First-principles data

We ran r²SCAN+rVV10 on K2CuNbSe4 [Fddd] and found that its calculated minimum direct band gap is 1.66 eV.